DFT results

r2SCAN gives Rh$_{2}$UO$_{6}$ (space group P4$_{2}$/mnm, no. 136) a lattice vibrational free energy at 50 K of 69 meV per atom, a lattice vibrational free energy at 100 K of 68 meV per atom, a lattice vibrational free energy at 200 K of 60 meV per atom, a lattice vibrational free energy at 298 K of 44 meV per atom, a lattice vibrational free energy at 600 K of -38 meV per atom and a lattice vibrational free energy at 1000 K of -202 meV per atom.

r2SCAN+U predicts that LaMnSbO$_{6}$ (space group P312, no. 149) has a lattice vibrational free energy at 50 K of 70 meV per atom, a lattice vibrational free energy at 100 K of 69 meV per atom, a lattice vibrational free energy at 200 K of 60 meV per atom, a lattice vibrational free energy at 298 K of 44 meV per atom, a lattice vibrational free energy at 600 K of -39 meV per atom and a lattice vibrational free energy at 1000 K of -204 meV per atom.

r2SCAN+rVV10 predicts that BiCdSe$_{2}$Br (space group Pnma, no. 62) has a lattice vibrational free energy at 50 K of 18 meV per atom, a lattice vibrational free energy at 100 K of 10 meV per atom, a lattice vibrational free energy at 200 K of -19 meV per atom, a lattice vibrational free energy at 298 K of -61 meV per atom, a lattice vibrational free energy at 600 K of -233 meV per atom and a lattice vibrational free energy at 1000 K of -520 meV per atom.

r2SCAN gives GeIrTe (space group P2$_{1}$/c, no. 14) a lattice vibrational free energy at 50 K of 31 meV per atom, a lattice vibrational free energy at 100 K of 28 meV per atom, a lattice vibrational free energy at 200 K of 10 meV per atom, a lattice vibrational free energy at 298 K of -19 meV per atom, a lattice vibrational free energy at 600 K of -151 meV per atom and a lattice vibrational free energy at 1000 K of -385 meV per atom.

r2SCAN predicts that stannite Cu2CdSnS4 (space group I-42m) has a lattice vibrational free energy at 50 K of 34 meV per atom, a lattice vibrational free energy at 100 K of 29 meV per atom, a lattice vibrational free energy at 200 K of 9 meV per atom, a lattice vibrational free energy at 298 K of -21 meV per atom, a lattice vibrational free energy at 600 K of -156 meV per atom and a lattice vibrational free energy at 1000 K of -393 meV per atom.

r2SCAN predicts that PbZrO$_{3}$ (space group Cm, no. 8) has a lattice vibrational free energy at 50 K of 50 meV per atom, a lattice vibrational free energy at 100 K of 47 meV per atom, a lattice vibrational free energy at 200 K of 31 meV per atom, a lattice vibrational free energy at 298 K of 7 meV per atom, a lattice vibrational free energy at 600 K of -107 meV per atom and a lattice vibrational free energy at 1000 K of -315 meV per atom.

r2SCAN+U predicts that TaV$_{2}$O$_{6}$ (space group Amm2, no. 38) has a lattice vibrational free energy at 50 K of 71 meV per atom, a lattice vibrational free energy at 100 K of 70 meV per atom, a lattice vibrational free energy at 200 K of 63 meV per atom, a lattice vibrational free energy at 298 K of 49 meV per atom, a lattice vibrational free energy at 600 K of -29 meV per atom and a lattice vibrational free energy at 1000 K of -187 meV per atom.

r2SCAN+rVV10 predicts that CrTeS (space group P3m1, no. 156) has a lattice vibrational free energy at 50 K of 33 meV per atom, a lattice vibrational free energy at 100 K of 29 meV per atom, a lattice vibrational free energy at 200 K of 10 meV per atom, a lattice vibrational free energy at 298 K of -20 meV per atom, a lattice vibrational free energy at 600 K of -153 meV per atom and a lattice vibrational free energy at 1000 K of -388 meV per atom.